Calculated properties

When Cs$_{2}$TlMnH$_{6}$ (Fm$\bar{3}$m) is calculated with DFT-PBEsol, the net magnetization is 0.36 μB per atom.
We ran DFT-PBEsol on Pt$_{2}$In$_{3}$Al (Cmmm) and found that its unit cell dimension a is 8.858 Å, its lattice parameter b is 12.54 Å, its lattice constant c is 4.426 Å, its ρ$_{calc}$ is 10.29 g/cm3, its mean distance to the closest neighbouring atom is 2.648 Å and its smallest first-neighbour distance of platinum is 2.567 Å.
When Sr2Co3O5 (C2/m) is calculated with DFT-r2SCAN, the calculated band gap on the k-point mesh, which may exceed the true gap (0 if below 0.1 eV) is 0.00 eV.
We ran DFT-PBE on SnO$_{2}$ (P6$_{2}$22) and found that its calculated VBM–CBM gap is 1.84 eV. As measured, SnO2 (rutile, P42/mnm) has a band gap of 3.5 eV.